Simulation summary

Compound & Space group & Functional & Formation energy from the elements [eV atom⁻¹] \\
\hline
KSnSb (potassium tin antimonide) & R-3m, no. 166 & r²SCAN+rVV10 & -0.43 \\
BaBi2O6 (barium bismuth oxide) & P-31m, no. 162 & r2SCAN meta-GGA & -1.50 \\
Zr5Si3O & P63/mcm, no. 193 & r2SCAN meta-GGA & -1.39 \\
Ba2CeS4 & Pbam & r²SCAN+rVV10 & -2.31 \\
In8(BH4)I7 & F-43m, no. 216 & r²SCAN+rVV10 & -0.31 \\
Hf9Ti2Sn5O32 (hafnium titanium tin oxide) & P2, no. 3 & r2SCAN meta-GGA & -3.10 \\
LaTbSbS & R3m, no. 160 & rev-vdW-DF2 & -1.68 \\
cubic zirconium oxysulfide & - & r2SCAN meta-GGA & -2.80 \\
NaBaN (sodium barium nitride) & P213, no. 198 & r2SCAN meta-GGA & -0.23 \\
AgCuZnAlSe4 & P3m1 & r²SCAN+rVV10 & -0.42 \\
Cs6NiAs2 (cesium nickel arsenide) & Cmcm, no. 63 & r2SCAN meta-GGA & -0.29 \\
Sc3BiAs2 (scandium bismuth arsenide) & P-3m1, no. 164 & r2SCAN meta-GGA & -1.32 \\
thallium(I) orthovanadate & P63, no. 173 & r²SCAN+rVV10 & -1.69 \\
Ta4Ru3 intermetallic & R-3m, no. 166 & DFT (PBEsol) & -0.23 \\
WB2 & Pmmn & r2SCAN meta-GGA & -0.36 \\
HgAl2SnAs4 (mercury aluminum tin arsenide) & I-42m, no. 121 & HSE06 hybrid DFT & -0.32 \\